1. Sr2SbAsO6 [C2/m, No. 12]: HSE12s (remark: doubtful: it includes the strain energy of another functional's geometry) mixing energy relative to SrSbO3 and SrAsO3 in the C2/m structure -0.346 meV/atom